Simulation summary

HSE06 run on magnesium cyanamide [P6_3/mmc, No. 194], vacancy on the Mg sublattice (remark: further charges may be stable) finished: ε(-/2-) − Ev = 0.94 eV, Ec − ε(-/2-) = 4.03 eV
r2SCAN+rVV10 with HSE06 band edges run on 3R-molybdenum ditelluride, substitutional Fe on the Mo site, in the growth that favours it most finished: defect formation energy at the valence band maximum (q = +2) = 0.92 eV, defect formation energy at the valence band maximum (q = +1) = 1.07 eV, defect formation energy at the valence band maximum (q = 0) = 1.25 eV, defect formation energy at the valence band maximum (q = -1) = 1.91 eV, defect formation energy at the valence band maximum (q = -2) = 3.08 eV, defect formation energy at the valence band maximum (q = -3) = 4.39 eV